Calculated properties

Compound, System, Method, Remark, "Fermi level, counted upwards from the conduction band minimum, at which the ion takes two electrons and parts into a neutral O vacancy and a distant ion (charge +1) [eV]"
substitutional F at the O site in amorphous InGaZnO4 quenched at 270 K/ps, where the host O had one 1.82 Å bond to Ga and two bonds to In of 2.14 and 2.32 Å, r2SCAN meta-GGA, a learned potential made the glass; not checked against measurements; one site in one model, 0.70
"fluorine incorporated in place of oxygen in an amorphous oxide of In, Ga and Zn in the atomic ratio 5:1:6", "on a fourfold-coordinated O site with In neighbors at 1.99, 2.19, 2.20 and 2.24 Å in the defect-free host", HISS, a learned potential made the glass; not checked against measurements; one site in one model, -0.23
Cl on O's site in amorphous In-Ga oxide (In:Ga = 1:1), "at an O site originally bonded to Ga at 1.84 Å, Ga at 1.84 Å, In at 2.18 Å", r2SCAN meta-GGA, a learned potential made the glass; not checked against measurements; one site in one model, 0.92
"fluorine incorporated in place of oxygen in an amorphous oxide of In, Ga and Zn in the atomic ratio 1:3:6", "first shell of the O site before the defect is introduced: Ga at 1.93 Å, Zn at 1.96, 1.99 and 2.05 Å", r2SCAN meta-GGA, a learned potential made the glass; not checked against measurements; one site in one model; includes a lasting rearrangement of the glass, 0.86
one F atom replacing one O atom in a-Ga2O3, "in place of an O atom that had three Ga nearest neighbors at 1.83, 1.91 and 1.92 Å", HISS, a learned potential made the glass; not checked against measurements; one site in one model, -0.66
F on O's site in amorphous In-Ga-Zn oxide (In:Ga:Zn = 3:1:2), "at an O site originally bonded to In at 2.10 Å, In at 2.18 Å, In at 2.21 Å, In at 2.27 Å", HSE06 hybrid DFT, a learned potential made the glass; not checked against measurements; one site in one model, 0.80
"chlorine incorporated in place of oxygen in an amorphous oxide of In, Ga and Zn in the atomic ratio 1:2:1", "site: O, original first shell: 3 Zn at 1.93/1.94/2.01 Å + 1 Ga at 2.02 Å", DD-PBE0, a learned potential made the glass; not checked against measurements; one site in one model, 0.61
F on O's site in amorphous In-Zn oxide (In:Zn = 1:1), "at an O site originally bonded to Zn at 1.93 Å, Zn at 1.95 Å, In at 2.05 Å, Zn at 2.18 Å", r2SCAN meta-GGA, a learned potential made the glass; not checked against measurements; one site in one model, 0.70
"chlorine incorporated in place of oxygen in an amorphous oxide of In, Ga and Zn in the atomic ratio 4:2:3", mean across sites, r2SCAN meta-GGA, "a learned potential made the glass; not checked against measurements; some of the neutral vacancies are shallow in r2SCAN, and may ionise in a larger cell", 0.72